Calculated properties

gas-phase dissociation SiH3(tBu)⁺ → SiH3 + tBu⁺
functional: ωB97M-V//ωB97X-D3(BJ)
remark: not checked against measurements
dissociation energy at 0 K: 1.03 eV

gas-phase unimolecular decomposition of the HfF2(NH3) cation to HfF(NH3) + F⁺
functional: ωB97M-V//ωB97X-D3(BJ)
remark: not checked against measurements
dissociation energy at 0 K: 18.11 eV

reaction RhH(CO)3⁺(g) → RhH(CO)2⁺(g) + CO(g)
functional: ωB97M-V//ωB97X-D3(BJ)
remark: not checked against measurements
dissociation energy at 0 K: 1.07 eV

gas-phase dissociation BEt⁺ (rearranged) → B + C2H5⁺
functional: ωB97M-V//ωB97X-D3(BJ)
remark: not checked against measurements
dissociation energy at 0 K: 3.32 eV

gas-phase dissociation Hf(NMe2)(OH)2⁺ → Hf(NMe2)(OH) + OH⁺
functional: ωB97M-V//ωB97X-D3(BJ)
remark: not checked against measurements
dissociation energy at 0 K: 12.45 eV

gas-phase fragmentation of the NbCl5(PH3)⁻ anion to NbCl5⁻ and neutral PH3
functional: ωB97M-V//ωB97X-D3(BJ)
remark: not checked against measurements; far from the other functionals
dissociation energy at 0 K: 0.36 eV

gas-phase dissociation SbH2Me⁺ → SbH2 + CH3⁺
functional: ωB97M-V//ωB97X-D3(BJ)
remark: not checked against measurements
dissociation energy at 0 K: 3.44 eV

the gas-phase dissociation SiH(NHtBu)⁺ → SiH + NHtBu⁺ (rearranged)
functional: ωB97M-V//ωB97X-D3(BJ)
remark: not checked against measurements
dissociation energy at 0 K: 1.32 eV